ordered In0.5Ga0.5S [P-6m2]; PBE+D3(BJ); effective mass of electrons: 0.16 mₑ
MgCd2ZnTe4 [Pm], under 1.5 GPa pressure; DFT (PBEsol); effective mass of electrons: 0.10 mₑ
ordered Sc0.5Ga0.5N [P3m1], strained +1.8% in shear between [11-20] and [0001]; DFT (LDA); effective mass of electrons: 0.27 mₑ
Ba2ScGaO4F2 [I4/mmm], (110) in-plane biaxial strain of +1%; DFT (LDA); effective mass of electrons: 0.49 mₑ